We ran DFT (r2SCAN) on the Pt(Pd) defect (next to 4 Ag, 2 La and 6 Pd) in monoclinic Ag₂Pd₅La (C2/m) (site fraction 1/20) (remark: doubtful: the average over energy may be far from the value at the Fermi level itself, and can even change the other way) and found that its density of states within about 0.4 eV of the Fermi energy is 0.287 states/eV per atom.
We ran DFT (r2SCAN) on a (100) film of Pt₃Nb (about 9 Å thick, with nickel in place of the outermost platinum) and found that its computed band gap is 0.00 eV.